r²SCAN+D3(BJ)-ATM+SOC predicts that PtAg3 [Pm-3m, cubic] has a volume of 16.4 Å3/atom.
HSE06 hybrid DFT predicts that La2IrAg [R3m, rhombohedral] has a computed bandgap energy of 0.00 eV.
r2SCAN meta-GGA gives Pt2IrZn [Cmmm, orthorhombic] a resistivity ρ at 300 K of 8.9 μΩ·cm.
GAM gives CdGaPSe [R3m, rhombohedral] a computed lowest direct bandgap of 0.533 eV.
DFT (PBEsol) gives CsAgPo [P4/nmm, tetragonal] (+1% biaxial strain in the (001) plane) a volume of 36.7 Å3/atom.
r²SCAN+rVV10 gives InPO4 [I41/amd, tetragonal] a formation energy per atom of -2.28 eV/atom.
r2SCAN meta-GGA gives CuGeAsTe [R3m, rhombohedral] a theoretical density of 5.726 g cm⁻³, an avg. NN distance rNN of 2.439 angstrom, a cell parameter a of 4.113 angstrom, a c lattice constant of 20.11 angstrom and a mean Ge-site bond distance (CN = 4) of 2.574 angstrom.
HSE06 hybrid DFT gives In4Bi [P-3m1] a volume of 28.0 Å3/atom.
sX-LDA gives HfZr2Cu [P4/mmm, tetragonal] (+0.8% biaxial strain in the (001) plane) a computed bandgap energy of 0.00 eV.
PET-MAD-S 1.6 (machine-learned potential) predicts that Zr3AgZn2 [P4/mmm, tetragonal] (+1.6% biaxial strain in the (001) plane, other dimensions held) has a minimum optical phonon frequency ω_min at the Γ point (imaginary modes negative) of 78.44 cm-1.
B3LYP gives Rb2CaCl2I2 [I4/mmm, tetragonal] (at 3 GPa) a computed lowest direct bandgap of 5.779 eV.
r2SCAN meta-GGA gives NbCdGa2 [P4/mmm, tetragonal] (on the lattice of HfCdGa2) (remark: without LO-TO splitting) a top zone-centre optical mode of 188 cm-1.
MACE-MPA-0 (machine-learned potential) predicts that MoPt2-type VNi2 (+1.6% biaxial strain in the (010) plane) has a strain energy of 3.305 meV per atom and a mean in-plane stress σ∥ (positive = tensile) of 2.668 GPa.
mBEEF predicts that Nb3Ru [Pm-3n, cubic] has a computed bandgap energy of 0.00 eV.
optB86b-vdW gives NiGa2S4 [C2/m, monoclinic] a net spin moment of 0.00 Bohr magnetons per atom.
MACE-MPA-0 (machine-learned potential) predicts that NaLiAg2HfS4 [P-42m, tetragonal] has a bulk modulus K of 29 GPa.
r2SCAN meta-GGA predicts that In2Al5As6Sb [R3m, rhombohedral] (-0.75% biaxial strain in the (0001) plane) (remark: without LO-TO splitting) has a top zone-centre optical mode of 380 cm-1.
WC predicts that MoNiSi2 [P4/nmm, tetragonal] has a N(E) within ~0.2 eV of EF of 0.231 states/eV per atom.
r2SCAN meta-GGA predicts that Hf2Zr8CuAu [I4/mmm, tetragonal] has a N(E) within ~0.4 eV of EF of 1.065 states/eV per atom, a max. Γ phonon freq. (computed cell) of 202.7 cm-1 and an enthalpy of mixing ΔH_mix from the P4/mmm end members HfZr4Cu and HfZr4Au of 5.112 meV per atom.
DFT (PBEsol) gives Mo2RhPt [P4/mmm, tetragonal] a θD from the mean sound velocity of 472.4 K.
r2SCAN meta-GGA predicts that GePb2Si2C4Sn [P1, triclinic] (-1% uniaxial strain along [001]) has a strain energy of 1.101 meV per atom and an axial stress under uniaxial loading (tensile positive) of -2.182 GPa.
WC predicts that Sr2PtAl [R3m] (remark: without LO-TO splitting) has a top zone-centre optical mode of 309 cm-1.
PET-OMat-S (machine-learned potential) gives NiZn2Si [I-4m2, tetragonal] (remark: without LO-TO splitting) a top zone-centre optical mode of 243 cm-1.
CHGNet 0.3.0+D3(BJ) (machine-learned potential) predicts that W3MoS5Se3 [P3m1] (remark: without LO-TO splitting) has a top zone-centre optical mode of 410 cm-1.
MACE-MPA-0 (machine-learned potential) predicts that ScAl2Ga2N5 [R3m, rhombohedral] has a formation energy per atom of -1.06 eV/atom.
DFT (PBEsol) predicts that BaLi2HfSe3S [Cm, monoclinic] has a minimum optical phonon frequency ω_min at the Γ point (imaginary modes negative) of 64.49 cm-1, an average electronic part of the relative permittivity of 5.581 and a n∞ (orientational average) of 2.362.
PBEsol+SOC predicts that TiFe2Cr [P4/mmm] has a N(E) within ~0.2 eV of EF of 1.247 states/eV per atom, a maximum local spin moment of 1.237 μB and a largest absolute orbital contribution to an atom's magnetic moment of 0.026 μB.
r²SCAN+D3(BJ) predicts that 3R-NbS2 [R3m] (+1% biaxial strain in the (0001) plane, other dimensions held) has a N(E) within ~0.2 eV of EF of 0.969 states/eV per atom, a Fermi-surface average of vF of 2.073 10⁵ m/s, a strain energy of 3.205 meV per atom and a mean in-plane stress σ∥ (positive = tensile) of 2.485 GPa.
MACE-MPA-0 (machine-learned potential) gives ScTi3Ag4 [I4mm, tetragonal] a shear modulus (VRH average) of 41.73 GPa, a modulus of elasticity (Hill average) of 110.9 GPa, a C11 of 185.6 GPa, a C12 of 45.73 GPa, a C13 of 96.20 GPa and a C33 of 123.3 GPa.
PBEsol+D3 predicts that RbCdBiI6 [P312, trigonal] has a computed bandgap energy of 2.59 eV.
DFT-LDA predicts that TaNbMo3 [I4mm] has a N(E) within ~0.2 eV of EF of 0.547 states/eV per atom.
DFT (PBEsol) gives SrCu2Se2 [P-3m1, trigonal] a minimum optical phonon frequency ω_min at the Γ point (imaginary modes negative) of 42.24 cm-1.